Calculated properties

Crystal & Symmetry & System & Functional & Remark & Result \\
\hline
tetragonal Rh$_8$V & I4/mmm & at 3 GPa & TASK & - & DOS within ~0.2 eV of E$_F$ 0.967 states/eV per atom \\
hexagonal Au$_2$YMg & P6$_3$/mmc & - & SCAN & - & DOS within ~0.2 eV of E$_F$ 0.598 states/eV per atom \\
TiPt2SSe5 & P3m1 & - & SCAN+rVV10 & - & DOS within ~0.2 eV of E$_F$ 0.126 states/eV per atom \\
orthorhombic Ta$_3$Hf$_3$Si$_4$ & Amm2 & ε_[100] = +1%, uniaxial & r²SCAN & - & DOS within ~0.2 eV of E$_F$ 0.284 states/eV per atom; ΔE vs. the undeformed cell 1.010 meV per atom; longitudinal stress in uniaxial tension (+) or compression (−) 2.102 GPa \\
monoclinic CuNi$_2$Se$_6$ & C2/m & ε_[010] = -2%, uniaxial & GGA-PBEsol & - & DOS within ~0.2 eV of E$_F$ 0.524 states/eV per atom; ΔE vs. the undeformed cell 2.551 meV per atom; longitudinal stress in uniaxial tension (+) or compression (−) -2.425 GPa \\
trigonal Bi$_2$GaIn & P3m1 & - & DFT-LDA & - & DOS within ~0.2 eV of E$_F$ 0.091 states/eV per atom \\
monoclinic Mo$_3$Ru & P2$_1$/m & - & r2SCAN+rVV10 & - & DOS within ~0.2 eV of E$_F$ 0.854 states/eV per atom \\
BaTeSe2 & P4mm & - & BEEF-vdW & doubtful: the k-mesh, or the interpolation on it, may be too coarse & DOS within ~0.2 eV of E$_F$ 0.032 states/eV per atom \\